Relaxed structures from a DFT study of interstitial Au in GaAl7N8 (Cm)

They can include metastable forms and reference structures, such as a clean host or a free molecule. Learned potentials proposed many of the starting structures, and made any amorphous part.

A periodic cell (Al28AuGa4N32, charge +3, atomic moments summing to 1.6 μB), relaxed in r2SCAN with forces of up to 0.20 eV/Å left:
65
Lattice="-5.0094 -6.2314 -5.3961 5.0094 -6.2314 5.3961 -5.0098 -6.2314 5.3975" pbc="T T T"
Al -4.922 -7.728 -2.593
N -4.388 -9.363 -1.822
Al -2.491 -9.363 -1.769
N -4.395 -6.197 -1.766
Al -2.498 -6.205 -1.791
Al -5.049 -12.434 -0.009
N -6.968 -9.363 -0.005
Ga -5.028 -9.362 0.025
N -1.902 -9.363 0.01
Al -0.004 -9.364 0.012
Al -5.048 -6.291 -0.008
Ga -0.02 -6.26 -0.017
N -1.966 -6.221 0.002
N -4.394 -10.954 0.901
Al -7.525 -10.906 0.895
Al -2.507 -10.922 0.868
N 0.613 -10.901 0.906
N -4.394 -7.771 0.901
Al -2.507 -7.805 0.868
N 0.613 -7.827 0.906
Al -2.751 -4.808 0.9
N 0.727 -4.711 0.939
N 0.727 -1.554 0.939
Au -0.82 -3.131 1.186
N -1.869 -10.97 2.643
N -1.869 -7.756 2.643
N -1.913 -14.048 2.667
N -6.903 -10.908 2.689
Al -5.002 -10.917 2.675
Al 0.005 -10.942 2.664
Al -5.001 -7.81 2.676
Al 0.005 -7.784 2.664
N -1.913 -4.677 2.667
N -6.93 -14.022 2.761
Al -5.049 -14.031 2.769
Al 0.087 -4.767 2.804
Al -2.353 -9.363 3.377
N -4.282 -9.364 3.469
N 0.53 -9.363 3.516
Al 2.447 -9.363 3.506
N -4.432 -15.594 3.604
Al -2.554 -15.594 3.633
N -4.394 -12.465 3.557
Al -2.514 -12.452 3.584
N -4.394 -6.261 3.557
Al -2.514 -6.273 3.584
N 0.615 -6.298 3.63
Al 2.512 -6.288 3.605
Al -3.962 -9.365 5.23
N -2.072 -9.363 5.349
N -1.919 -12.522 5.364
Ga 0.01 -9.362 5.366
N 2.487 -9.363 5.376
N 3.043 -6.273 5.397
N -1.92 -6.204 5.363
Ga 4.989 -6.237 5.378
Al -2.516 -14.051 6.291
N 0.401 -10.982 6.346
N 0.401 -7.742 6.346
Al 2.258 -7.686 6.296
Al -2.304 -11.007 6.357
Al -2.305 -7.719 6.356
N -1.893 -14.049 8.085
N -1.92 -10.935 8.157
Al -0.039 -10.926 8.166

A periodic cell (Al28AuGa4N32, charge +1), relaxed in r2SCAN with forces of up to 0.25 eV/Å left:
65
Lattice="-5.0094 -6.2314 -5.3961 5.0094 -6.2314 5.3961 -5.0098 -6.2314 5.3975" pbc="T T T"
Al -5.048 -7.752 -2.757
Al -7.312 -9.373 -1.995
N -4.601 -9.364 -1.951
Al -2.693 -9.353 -1.905
Al -2.537 -6.279 -1.801
N -4.431 -6.246 -1.819
N -7.028 -9.326 -0.026
Ga -4.937 -9.345 -0.032
N -2.741 -9.334 -0.041
N -1.98 -6.292 -0.004
Ga -0.013 -6.275 -0.002
N -1.926 -3.148 0.004
Al -0.021 -3.139 -0.006
Au -0.908 -9.975 0.166
Al -7.303 -11.008 0.94
N 0.793 -10.935 0.938
Al -2.691 -7.752 0.925
Al -2.526 -4.709 0.87
N 0.596 -4.663 0.881
N 0.595 -1.607 0.889
Al -2.831 -11.051 1.002
N -4.684 -11.019 0.955
N -4.604 -7.702 0.953
N 0.829 -7.716 0.961
N -1.901 -13.976 2.641
N -1.928 -7.824 2.647
Al 0 -7.814 2.647
N -1.895 -4.763 2.636
Al -0.03 -4.746 2.633
N -6.938 -14.06 2.686
Al -5.015 -14.05 2.684
N -1.968 -10.938 2.692
Al -0.013 -10.918 2.691
N -6.944 -10.935 2.765
Al -5.08 -10.935 2.782
Al -5.037 -7.791 2.763
N -4.221 -15.562 3.486
N 0.583 -9.36 3.535
N -4.415 -12.5 3.559
Al -2.522 -12.483 3.601
N -4.434 -9.364 3.591
Al -2.533 -9.369 3.574
Al 2.474 -9.363 3.611
Al -2.515 -6.268 3.566
N 0.564 -6.254 3.579
N -4.405 -6.223 3.556
Al 2.458 -6.225 3.608
Al -3.87 -15.418 5.317
N -1.93 -6.304 5.35
Al -0.063 -6.32 5.348
N -1.886 -12.4 5.361
Al -0.021 -12.41 5.364
N -1.98 -9.356 5.369
Ga -0.037 -9.367 5.374
Ga -5.025 -6.278 5.372
N 2.972 -6.255 5.413
Al -2.528 -10.896 6.274
N 0.601 -10.931 6.305
Al -2.527 -7.82 6.275
N 0.577 -7.788 6.294
Al 2.459 -7.831 6.277
Al -2.269 -13.868 6.4
N -1.934 -10.898 8.089
Al 0.006 -10.886 8.097
N -1.892 -14.021 8.195

A periodic cell (Al56AuGa8N64, charge +3, atomic moments summing to 1.6 μB), relaxed in r2SCAN:
129
Lattice="-10.0192 -6.2314 0.0014 10.0192 -6.2314 -0.0014 -0.0004 -6.2314 10.7936" pbc="T T T"
N -1.929 -9.347 0.012
Al -0.013 -9.347 0.002
N -1.974 -6.228 0.004
N 8.045 -6.235 0.002
N -1.889 -3.116 0.011
Al -7.399 -7.781 0.768
Al 7.393 -7.759 0.842
Al -2.624 -4.704 0.844
Al 2.619 -4.682 0.767
Al -2.52 -10.903 0.912
N 0.589 -10.88 0.931
Al 2.483 -10.899 0.897
Al -2.52 -7.791 0.912
N 0.589 -7.813 0.931
Al 2.483 -7.795 0.897
N 5.542 -7.767 0.888
N -4.435 -7.742 0.923
N -4.476 -4.696 0.889
N 5.585 -4.72 0.921
N 0.7 -4.636 0.872
N 0.7 -1.595 0.874
Au -0.818 -3.11 2.229
N -1.93 -10.906 2.712
Al -0.019 -10.89 2.705
N 3.112 -10.875 2.676
Al 4.997 -10.895 2.686
Al -5.026 -7.755 2.685
N -1.93 -7.788 2.711
Al -0.019 -7.804 2.704
N 3.111 -7.818 2.676
Al 4.997 -7.798 2.687
N 7.71 -7.826 2.711
Al -9.09 -7.685 2.731
N -7.046 -7.738 2.689
Al 0.924 -4.777 2.728
N 2.974 -4.725 2.687
Al 4.992 -4.708 2.683
N -2.304 -4.635 2.713
Al -2.53 -12.433 3.63
N 0.673 -12.389 3.639
N -4.542 -9.347 3.585
Al -2.547 -9.347 3.594
N 0.611 -9.347 3.557
Al 2.511 -9.347 3.601
Al -2.529 -6.259 3.63
N 0.672 -6.304 3.638
N -4.445 -6.235 3.57
N 5.574 -6.227 3.569
Al 2.593 -12.302 3.687
Al -7.222 -9.347 3.683
N 5.409 -9.347 3.66
Al 2.591 -6.39 3.686
N 0.83 -3.116 3.665
Al 7.223 -9.347 3.752
Ga -4.998 -12.47 5.439
N -1.905 -12.47 5.397
Al -0.005 -12.466 5.408
N 3.077 -12.453 5.445
Ga 5.022 -12.454 5.437
N -1.985 -9.347 5.385
Ga -0.016 -9.346 5.389
N 3.043 -9.346 5.425
N 8.061 -9.347 5.406
N -1.905 -6.224 5.397
Al -0.005 -6.227 5.408
N 3.076 -6.239 5.445
Ga -0.015 -15.578 5.455
N -6.867 -9.346 5.466
Al -4.964 -9.347 5.457
Al 4.924 -9.347 5.461
Al -2.506 -14.014 6.323
N 0.618 -13.985 6.323
Al 2.51 -14.016 6.331
Al -7.51 -10.908 6.332
N -4.377 -10.882 6.333
Al -2.49 -10.91 6.31
N 0.594 -10.941 6.314
Al 2.48 -10.898 6.332
N 5.625 -10.86 6.324
Al 7.513 -10.911 6.322
N -4.377 -7.811 6.333
Al -2.49 -7.783 6.31
N 0.594 -7.751 6.314
Al 2.48 -7.794 6.332
N 5.625 -7.832 6.324
N 0.618 -4.707 6.323
Al -0.003 -17.139 8.107
Al -4.999 -14.017 8.099
N -1.894 -14.013 8.102
Al -0.003 -14.017 8.107
N 3.11 -14.03 8.104
Al 5.009 -14.022 8.101
N -6.909 -10.895 8.105
Al -5.01 -10.903 8.102
N -1.894 -10.906 8.105
Al -0.003 -10.918 8.081
N 3.119 -10.912 8.099
Al 5.02 -10.908 8.098
N 8.125 -10.913 8.101
N -1.894 -7.787 8.105
Al -0.003 -7.776 8.081
N 3.119 -7.782 8.099
N 0.625 -9.347 8.93
Al 2.528 -9.347 8.937
N 5.649 -9.347 8.941
Al -2.477 -15.578 8.987
N 0.574 -15.578 8.996
Al 2.474 -15.578 8.984
Al -7.508 -12.451 8.975
N -4.412 -12.461 8.987
Al -2.515 -12.466 8.98
N 0.617 -12.457 8.965
Al 2.511 -12.474 8.974
N 5.607 -12.464 8.985
Al 7.505 -12.46 8.979
N -4.387 -9.347 8.959
Al -2.504 -9.347 8.957
N 0.617 -6.237 8.966
Al 0.077 -9.348 10.666
N 3.111 -9.347 10.738
Ga -4.954 -15.578 10.76
N 3.002 -15.579 10.781
Ga 4.931 -15.579 10.757
Al -5.022 -12.453 10.758
Ga -0.029 -12.482 10.788
N 3.105 -12.491 10.766
Al 4.996 -12.472 10.756
N -6.914 -12.435 10.768
Ga 9.99 -12.443 10.787

A periodic cell (Al56AuGa8N64, charge +1), relaxed in r2SCAN:
129
Lattice="-10.0192 -6.2314 0.0014 10.0192 -6.2314 -0.0014 -0.0004 -6.2314 10.7936" pbc="T T T"
Ga 0.004 -12.43 0.026
Ga -4.997 -9.349 0.02
N -2.66 -9.349 0.031
N -1.969 -6.26 0.008
Ga 0.004 -6.262 0.026
N 8.047 -6.205 0.008
Ga -4.959 -3.116 0.023
N -1.928 -3.117 0.007
Al -0.006 -3.115 0.006
N 3.033 -3.116 0.002
N 3.01 -9.345 0.055
Al 1.152 -9.338 0.237
Al -7.52 -7.811 0.913
Al 7.517 -7.785 0.906
N 5.593 -7.749 0.93
N -4.425 -4.715 0.93
Al -2.502 -4.681 0.907
Al 2.499 -4.651 0.912
N 0.597 -4.645 0.925
N 0.597 -1.584 0.925
Al 2.707 -11.077 1.025
N 0.829 -10.966 1.031
Al -2.652 -10.949 0.96
N -4.519 -7.708 0.977
Al -2.647 -7.748 0.956
N 0.829 -7.72 1.033
Al 2.709 -7.613 1.028
N 5.496 -4.758 0.978
Al -0.005 -14.016 2.706
N -1.886 -10.894 2.681
Al 0.018 -10.903 2.719
N -6.954 -7.785 2.726
Al -5.063 -7.784 2.739
N -1.886 -7.802 2.68
Al 0.018 -7.791 2.719
N 8.109 -7.785 2.696
N -1.91 -4.679 2.698
Al -0.005 -4.678 2.706
N 3.064 -4.679 2.726
Al 4.954 -4.681 2.739
N 3.186 -10.926 2.789
N 3.186 -7.769 2.792
Al 5.069 -7.778 2.75
Al -4.95 -4.687 2.75
N 0.58 -12.462 3.619
Al 2.478 -12.473 3.632
Al -2.477 -12.447 3.598
Al -7.536 -9.347 3.616
N -4.433 -9.348 3.6
Al -2.523 -9.348 3.582
N 0.646 -9.347 3.57
Al 2.544 -9.348 3.626
N 5.627 -9.348 3.615
Al 7.52 -9.348 3.589
N -4.368 -6.254 3.581
Al -2.477 -6.249 3.598
N 0.579 -6.232 3.619
Al 2.477 -6.221 3.633
N 5.652 -6.211 3.581
N 0.594 -3.115 3.567
N -1.909 -12.458 5.393
Al -0.012 -12.464 5.406
N 3.043 -12.467 5.413
N -6.92 -9.348 5.411
Al -5.008 -9.347 5.402
N -1.966 -9.348 5.384
Ga -0.017 -9.347 5.399
N 3.093 -9.348 5.422
Al 4.996 -9.348 5.404
N 8.048 -9.348 5.387
Ga 9.996 -9.347 5.398
Ga -5.024 -6.24 5.399
N -1.91 -6.237 5.393
Al -0.012 -6.231 5.405
N 3.044 -6.229 5.414
Ga 4.996 -6.224 5.398
Al -2.532 -14.006 6.262
N 0.609 -13.989 6.318
Al 2.503 -14.023 6.303
Al -7.515 -10.904 6.304
N -4.39 -10.87 6.317
Al -2.5 -10.906 6.299
N 0.586 -10.939 6.326
Al 2.473 -10.905 6.303
N 5.596 -10.879 6.313
Al 7.486 -10.92 6.26
N -4.39 -7.825 6.317
Al -2.501 -7.789 6.299
N 0.586 -7.755 6.326
Al 2.473 -7.79 6.303
N 5.597 -7.817 6.313
N 0.611 -4.706 6.314
N -1.949 -14.028 8.053
Al -0.009 -14.011 8.074
N 3.152 -13.998 8.087
N -6.865 -10.931 8.087
Al -4.974 -10.925 8.087
N -1.916 -10.913 8.104
Al -0.011 -10.907 8.11
N 3.039 -10.922 8.09
Al 4.915 -10.938 8.063
N 8.068 -10.897 8.05
Al -4.976 -7.771 8.087
N -1.916 -7.783 8.104
Al -0.012 -7.789 8.11
N 3.039 -7.774 8.09
Al 4.914 -7.758 8.062
Al -0.006 -4.69 8.067
Al -2.803 -15.573 8.806
N 0.798 -15.581 8.909
Al 2.673 -15.581 8.903
N 5.4 -9.347 8.877
Al -7.53 -12.459 8.993
N -4.42 -12.482 8.99
Al -2.52 -12.479 8.985
N 0.594 -12.484 8.971
Al 2.489 -12.469 8.992
N 5.599 -12.446 8.989
Al 7.498 -12.448 8.983
N -4.416 -9.348 8.97
Al -2.494 -9.348 8.995
N 0.571 -9.348 9.001
Al 2.486 -9.348 8.998
N 0.595 -6.214 8.97
Au -0.854 -15.628 10.138
N -6.894 -12.51 10.768
Al -5.014 -12.478 10.775
N 3.126 -12.414 10.767
Al 5.004 -12.45 10.774

A periodic cell (Al56AuGa8N64, charge -1), relaxed in r2SCAN:
129
Lattice="-10.0192 -6.2314 0.0014 10.0192 -6.2314 -0.0014 -0.0004 -6.2314 10.7936" pbc="T T T"
Ga -0.001 -12.461 0.023
Ga -5.008 -9.352 0.025
N -1.903 -9.342 0.017
Al 0.008 -9.342 0.021
N 3.06 -9.337 0.021
Ga 5.008 -9.347 0.003
N -6.906 -6.235 0.027
Al -5.006 -6.234 0.015
N -1.958 -6.232 0.009
Ga -0.004 -6.235 0.003
N 3.12 -6.231 0.008
Al 5.016 -6.229 0.018
N 8.064 -6.235 0.015
N -1.903 -3.111 0.016
Al 0.004 -3.11 0.008
N 3.066 -3.109 0.002
Al -2.496 -10.905 0.914
N 0.652 -10.869 0.917
Al 2.538 -10.903 0.921
Al -7.489 -7.791 0.923
Al -2.509 -7.784 0.906
N 0.641 -7.825 0.911
Al 2.53 -7.773 0.925
N 5.621 -7.767 0.914
Al 7.509 -7.795 0.913
N -4.396 -7.75 0.928
N -4.407 -4.706 0.93
Al -2.518 -4.668 0.905
Al 2.488 -4.675 0.871
N 5.635 -4.708 0.933
N 0.597 -4.639 0.894
N 0.639 -1.583 0.914
N 3.07 -4.673 2.626
N -1.783 -10.913 2.666
Al 0.088 -10.91 2.693
N 3.128 -10.905 2.724
N -6.883 -7.808 2.723
Al -4.967 -7.809 2.72
N -1.85 -7.769 2.663
Al 0.017 -7.775 2.667
N 3.13 -7.756 2.728
Al 5.045 -7.785 2.702
N 8.159 -7.811 2.672
Al -4.98 -4.68 2.72
N -1.95 -4.668 2.687
Al -0.068 -4.673 2.652
Al 0.002 -1.559 2.67
Al -4.981 -10.923 2.752
N 5.823 -6.284 3.44
Al -2.368 -12.472 3.545
N -4.205 -9.323 3.489
Al -2.364 -9.345 3.484
N 0.507 -6.214 3.497
N 0.512 -3.126 3.478
N 0.639 -12.478 3.594
Al 2.543 -12.479 3.613
Al -7.642 -9.331 3.559
N 0.645 -9.331 3.562
Al 2.555 -9.324 3.615
N 5.609 -9.346 3.602
Al 7.528 -9.339 3.6
N -4.368 -6.242 3.573
Al -2.453 -6.236 3.609
Al 2.399 -6.212 3.586
Au -6.135 -10.682 5.092
N -1.833 -12.477 5.372
Al 0.044 -12.46 5.389
N 3.078 -12.458 5.423
Ga -4.617 -12.403 5.37
Al -4.211 -9.419 5.42
Ga -0.002 -9.361 5.383
Ga -9.935 -9.3 5.401
N -2.008 -9.345 5.374
N 3.117 -9.328 5.422
Al 5.043 -9.337 5.406
N 8.082 -9.328 5.385
Al 0.179 -6.252 5.395
Ga -4.969 -6.25 5.416
N -1.84 -6.226 5.381
N 2.296 -6.247 5.448
N -7.657 -9.279 5.457
Al -2.435 -14.032 6.313
N 0.616 -10.931 6.325
Al 2.532 -10.89 6.307
N 5.662 -10.87 6.319
Al 7.606 -10.903 6.297
N -4.282 -7.803 6.345
Al 2.404 -7.818 6.34
N 5.669 -7.813 6.323
Al -2.372 -7.707 6.344
Al 2.421 -13.96 6.362
N 0.525 -13.897 6.401
Al -2.201 -10.956 6.412
N 0.486 -7.862 6.396
N 0.293 -4.685 6.445
Al -7.908 -10.917 6.526
N -3.967 -10.911 6.585
Al -5.008 -13.994 8.092
N -1.916 -14.009 8.134
Al -0.024 -13.999 8.149
N 3.133 -14.03 8.107
Al -4.995 -10.905 8.103
N 3.121 -10.897 8.102
Al 5.038 -10.9 8.092
Al -4.985 -7.814 8.089
N 3.108 -7.775 8.099
N -6.938 -10.9 8.152
N -1.736 -10.911 8.214
Al 0.116 -10.905 8.161
N 8.023 -10.905 8.166
Al 9.889 -10.898 8.205
N -1.9 -7.782 8.159
Al -0.016 -7.802 8.161
Al -2.536 -15.56 9.024
N 0.576 -15.571 9.022
Al 2.489 -15.565 9.02
Al -7.508 -12.466 9.03
N -4.423 -12.459 9.025
N 0.683 -12.478 8.992
Al 2.567 -12.473 9.008
N 5.574 -12.473 9.004
Al 7.463 -12.47 9.028
Al -2.514 -12.444 9.008
N -4.379 -9.355 8.98
Al -2.479 -9.365 9.011
N 0.646 -9.331 9.033
Al 2.535 -9.33 9.003
N 5.6 -9.327 8.965
N 0.61 -6.224 8.981

A periodic cell (Al56AuGa8N64, charge -2, atomic moments summing to 0.6 μB), relaxed in r2SCAN with forces of up to 0.16 eV/Å left:
129
Lattice="-10.0192 -6.2314 0.0014 10.0192 -6.2314 -0.0014 -0.0004 -6.2314 10.7936" pbc="T T T"
Ga -0.007 -12.462 0.027
Ga -5.016 -9.361 0.042
N -1.909 -9.35 0.027
Al 0.003 -9.348 0.025
N 3.057 -9.344 0.014
Ga 5.004 -9.348 0.001
N -6.912 -6.236 0.024
Al -5.012 -6.234 0.01
N -1.967 -6.232 0.011
Ga -0.012 -6.237 0.007
N 3.116 -6.235 0.006
Al 5.01 -6.229 0.034
N 8.056 -6.237 0.023
N -1.915 -3.109 0.018
Al -0.006 -3.108 0.007
N 3.056 -3.112 0.005
Al -2.508 -10.91 0.93
N 0.648 -10.871 0.924
Al 2.535 -10.907 0.919
Al -7.5 -7.791 0.923
Al -2.516 -7.787 0.91
N 0.64 -7.831 0.906
Al 2.527 -7.779 0.92
N 5.61 -7.771 0.928
Al 7.498 -7.795 0.924
N -4.403 -7.745 0.924
N -4.413 -4.708 0.929
Al -2.525 -4.669 0.907
Al 2.476 -4.681 0.87
N 0.586 -4.639 0.884
N 0.626 -1.582 0.918
N 5.625 -4.715 0.957
Al -0.074 -4.669 2.643
N 3.047 -4.692 2.615
N -1.78 -10.932 2.676
Al 0.087 -10.922 2.7
N 3.128 -10.908 2.723
N -6.886 -7.806 2.717
Al -4.964 -7.812 2.722
N -1.836 -7.763 2.656
Al 0.023 -7.774 2.662
N 3.117 -7.767 2.722
Al 5.034 -7.782 2.729
N 8.141 -7.799 2.682
Al -4.978 -4.681 2.724
N -1.958 -4.665 2.684
Al -0.014 -1.555 2.678
Al -4.99 -10.919 2.8
N -4.149 -9.303 3.45
Al -2.332 -9.344 3.472
N 5.782 -6.287 3.489
N 0.492 -6.212 3.473
N 0.499 -3.123 3.457
Al -2.414 -12.472 3.579
N 0.646 -12.482 3.602
Al 2.546 -12.484 3.616
N 5.611 -9.354 3.61
Al -7.653 -9.331 3.564
N 0.64 -9.336 3.564
Al 2.555 -9.328 3.619
Al 7.533 -9.337 3.61
N -4.366 -6.243 3.573
Al -2.447 -6.237 3.607
Al 2.39 -6.208 3.576
Au -6.1 -10.485 5.034
N -1.826 -12.48 5.376
Al 0.035 -12.452 5.394
N 3.08 -12.466 5.427
Ga -4.832 -12.449 5.438
Al -4.139 -9.409 5.409
N -2.008 -9.35 5.378
Ga 0 -9.361 5.393
Ga -9.903 -9.3 5.418
N 3.125 -9.328 5.423
Al 5.063 -9.341 5.423
N 8.111 -9.334 5.383
Ga -4.96 -6.263 5.423
Al 0.191 -6.252 5.389
N -1.833 -6.229 5.375
N 2.224 -6.23 5.411
N -7.808 -9.266 5.49
Al -2.412 -14.041 6.32
N 0.626 -10.926 6.327
Al 2.54 -10.888 6.308
N 5.67 -10.889 6.326
Al 7.627 -10.901 6.3
Al 2.429 -7.786 6.32
Al 2.385 -13.952 6.375
N 0.493 -13.857 6.435
Al -2.228 -10.982 6.409
N 0.491 -7.868 6.402
N 5.74 -7.885 6.37
N -4.251 -7.797 6.358
Al -2.351 -7.698 6.353
Al -7.893 -10.925 6.481
N 0.282 -4.706 6.462
N -3.988 -10.925 6.566
Al -5.001 -14.005 8.088
N 3.132 -14.032 8.107
N -6.947 -10.904 8.139
Al -5.009 -10.919 8.077
N 3.124 -10.9 8.104
Al 5.044 -10.906 8.098
Al -4.983 -7.821 8.086
N 3.107 -7.779 8.099
N -1.912 -14.011 8.159
Al -0.031 -13.993 8.17
N -1.742 -10.915 8.211
Al 0.111 -10.908 8.159
N 8.023 -10.909 8.18
Al 9.894 -10.903 8.208
N -1.893 -7.783 8.169
Al -0.01 -7.804 8.164
Al -2.544 -15.564 9.029
N 0.572 -15.572 9.03
Al 2.484 -15.573 9.01
Al -7.51 -12.466 9.022
N -4.428 -12.461 9.025
N 0.684 -12.472 9.004
Al 2.566 -12.475 9.01
N 5.57 -12.481 9.017
Al 7.458 -12.472 9.035
Al -2.523 -12.447 9.008
N -4.385 -9.366 8.977
Al -2.486 -9.368 9.008
N 0.643 -9.336 9.035
Al 2.533 -9.331 9.002
N 5.592 -9.338 8.989
N 0.608 -6.229 8.993

A periodic cell (Al56AuGa8N64, atomic moments summing to 0.7 μB), relaxed in r2SCAN with forces of up to 0.26 eV/Å left:
129
Lattice="-10.0192 -6.2314 0.0014 10.0192 -6.2314 -0.0014 -0.0004 -6.2314 10.7936" pbc="T T T"
Al 0.009 -9.363 0.021
N -1.911 -3.107 0.004
Al 0.005 -3.112 0.002
Al 2.711 -10.917 0.744
Al -2.742 -10.934 0.793
N 0.874 -10.92 0.764
N 5.427 -4.702 0.797
Al -7.532 -7.784 0.891
N -4.394 -7.77 0.92
Al -2.508 -7.788 0.899
N 0.612 -7.806 0.909
Al 2.491 -7.786 0.888
Al 7.534 -7.769 0.91
N 5.641 -7.729 0.917
N -4.428 -4.703 0.924
Al -2.507 -4.662 0.906
Al 2.53 -4.679 0.918
N 0.614 -4.633 0.923
N 0.595 -1.574 0.921
Au -0.992 -10.208 2.296
Al 0.02 -13.998 2.709
N -2.855 -10.963 2.735
Al -4.871 -10.919 2.711
Al 1.051 -10.933 2.717
N 3.02 -10.922 2.71
Al 5 -10.908 2.702
N -6.902 -7.817 2.664
Al -5.03 -7.773 2.682
Al 0.015 -7.814 2.708
N 3.13 -7.762 2.657
Al 4.995 -7.794 2.679
N 8.122 -7.768 2.716
N -1.96 -7.745 2.724
Al 0.004 -4.668 2.7
N 3.147 -4.685 2.698
N -1.913 -4.648 2.699
Al -2.643 -12.524 3.646
N 0.758 -12.522 3.641
Al -7.472 -9.383 3.587
N 5.569 -9.362 3.591
Al 7.501 -9.333 3.587
N 5.492 -6.342 3.646
N -4.428 -6.211 3.564
Al -2.511 -6.194 3.603
N 0.589 -6.228 3.59
Al 2.513 -6.212 3.581
N 0.63 -3.11 3.554
Al 2.633 -12.615 3.69
Al -2.737 -9.275 3.687
N -4.591 -9.249 3.676
N 0.868 -9.24 3.691
Al 2.703 -9.219 3.692
Ga -0.001 -15.569 5.386
N -1.897 -12.45 5.38
Al 0.012 -12.446 5.377
N -6.973 -9.346 5.428
Al -5.085 -9.331 5.446
N -1.968 -9.337 5.401
Ga -0.004 -9.349 5.396
Al 5.07 -9.338 5.435
N 8.052 -9.334 5.385
Ga -4.972 -6.234 5.435
N -1.916 -6.226 5.398
Al 0.001 -6.232 5.391
N 2.995 -6.234 5.416
Ga 4.936 -6.246 5.441
N 3.104 -12.475 5.457
N 3.185 -9.339 5.469
Al -2.49 -13.999 6.302
N 0.594 -13.973 6.322
Al 2.48 -14.029 6.331
Al -7.558 -10.904 6.318
N -4.422 -10.868 6.317
Al -2.524 -10.904 6.29
N 0.628 -10.934 6.313
Al 2.524 -10.899 6.318
N 5.653 -10.873 6.334
Al 7.539 -10.9 6.306
N -4.39 -7.828 6.341
Al -2.5 -7.781 6.317
N 0.592 -7.757 6.332
Al 2.48 -7.792 6.321
N 5.644 -7.808 6.339
N 0.577 -4.7 6.325
Al -0.009 -17.132 8.108
N -1.899 -14.008 8.086
Al -0.01 -14.018 8.1
N 3.103 -14.024 8.103
Al 5.004 -14.024 8.099
N -6.914 -10.901 8.104
Al -5.011 -10.904 8.098
N -1.903 -10.904 8.08
Al -0.007 -10.905 8.084
N 3.102 -10.904 8.108
Al 5.002 -10.902 8.101
N 8.113 -10.905 8.098
N -1.902 -7.778 8.102
Al -0.011 -7.783 8.101
N 3.102 -7.795 8.095
Al 5.002 -7.785 8.091
N 0.602 -12.457 8.946
N -4.369 -9.349 8.943
N 5.613 -9.335 8.933
N 0.619 -6.235 8.947
Al -2.513 -15.564 8.959
N 0.586 -15.57 8.997
Al 2.487 -15.572 8.983
Al -7.506 -12.472 8.98
N -4.402 -12.46 8.979
Al -2.503 -12.457 8.977
Al 2.49 -12.464 8.987
N 5.59 -12.471 8.978
Al 7.495 -12.462 8.977
Al -2.476 -9.344 8.984
N 0.571 -9.348 8.986
Al 2.471 -9.347 8.982
N -1.961 -15.574 10.744
Ga 4.932 -9.314 10.747
Ga -0.002 -18.679 10.788
N 3.127 -15.535 10.757
N -6.838 -12.517 10.753
Al -4.956 -12.49 10.771
N 3.053 -12.479 10.773
Al 4.934 -12.484 10.75
N -1.97 -12.45 10.788
Ga -0.002 -12.45 10.791
N 8.052 -12.447 10.777
Ga -4.957 -9.311 10.771
N 2.994 -9.334 10.775
